Calculated properties

compound	system	functional	remark	result
reaction of adsorbed Co(tmeda)Cl$_{2}$ with adsorbed SiCl$_{3}$ to give adsorbed Co(tmeda)Cl and adsorbed SiCl$_{4}$ on Co/Si-terminated CoSi$_{2}$(110)	tmeda: tetramethylethylenediamine	rev-vdW-DF2	this method missed its lab check; a lower minimum lies just before the saddle; only an estimate, as no saddle converged; further bonds break past the saddle; the top lies below the separated reactants or products	activation barrier from reactants adsorbed at infinite separation 0.25 eV
subsurface interstitial F under the Ru(10-10) surface	1.4 F atoms/nm², most stable site 2.15 to 4.3 Å deep	rev-vdW-DF2	-	z(F) − z(top atoms of clean surface) -3.49 Å; minimum F–Ru interatomic distance 1.97 Å; Bader effective charge of F -0.70 e
rhombohedral lanthanum aluminate	Si substitutional on O ($\mathrm{Si_{O}}$)	HSE06	a further charge may be stable	max. stable charge state q 6 e; lower end of the stable charge-state range -2 e
vacuum-separated HfO$_{2}$ (100) slab containing 8 cation planes and constructed from the tetragonal structure (space group P42/nmc)	1 oxygen per 37 Å² of each face exchanged for 2 fluorine apiece, indices for lattice parameters 3.6, 3.6 and 5.2 Å	LDA on r2SCAN+rVV10 geometries	not checked against measurements; it may have no barrier to the lower form; only metastable	surface formation energy (mean of both faces, relative to the crystal and free HF and H2O at 0 K) 0.46 J m-2; magnitude of the vacuum potential step across the slab 0.00 eV
thermal ALD of Cu on Cu(111) from Cu(acac)2, then HCHO	doses: 10 Pa for 2 s then 100 Pa for 10 s, with 5 s purges, acac: acetylacetonate	a mean-field microkinetic model on RPBE//rev-vdW-DF2 (worse than guessing on published processes)	this model missed its lab check; the precursor already loosens a ligand as it lands; the model has no sink for the precursor's carbon, so any that stays limits growth; no growth of Cu; that may be false, as this functional puts deposition too far uphill	net Cu growth per cycle at 100 °C 0.00 atoms/nm²; net Cu growth per cycle at 200 °C 0.00 atoms/nm²; net Cu growth per cycle at 300 °C 0.00 atoms/nm²; net Cu growth per cycle at 400 °C 0.00 atoms/nm²
a-In–Ga–Zn–O with cation ratio In:Ga:Zn = 1:2:1	O atom (bonded to 1 In, 1 Ga and 1 Zn; 3.60 Å from the defect) at an O vacancy (charge 0; the missing O was bonded to 1 In, 1 Ga and 1 Zn; nearest metals Ga at 1.7 Å, In at 1.8 Å, Zn at 1.9 Å, Ga at 3.7 Å and In at 4.0 Å)	r2SCAN	not checked against measurements; a learned potential made the glass; with the core hole its sign may differ	initial-state O 1s core-level binding energy shift relative to the O average in the defect-free film -0.35 eV; initial-state oxygen 1s core-electron binding energy minus that of the same atom without the defect -0.02 eV
amorphous gallium-zinc oxide (2:1 Ga:Zn)	Ga atom (bonded to 4 O; 3.67 Å from the defect) at interstitial H (charge -1; as H on metal; nearest metals Ga at 1.6 Å, Ga at 2.7 Å, Zn at 2.8 Å, Zn at 3.0 Å and Ga at 3.0 Å)	r2SCAN	not checked against measurements; a learned potential made the glass; usually not the lowest form at this charge; includes a lasting rearrangement of the glass; without the cell's charged background, about 0.2 eV higher per unit of positive charge; with the core hole its sign may differ	initial-state Ga 1s core-level binding energy shift relative to the Ga average in the defect-free film 0.36 eV; initial-state gallium 1s core-electron binding energy minus that of the same atom without the defect 0.01 eV
cubic gallium arsenide	complex of a Cu substitutional on Ga and a Ga antisite on the As site ($\mathrm{Cu_{Ga}}$–$\mathrm{Ga_{As}}$), lowest-energy structure taken separately for each charge	DD-r2SCAN	the spin is unsure	(0/-1) thermodynamic transition level above the valence band edge 0.39 eV; dε(0/-1)/dP, referenced to the VBM -12 meV/GPa; d(E$_{C}$ − E$_{T}$)/dp, 0/-1 level 126 meV/GPa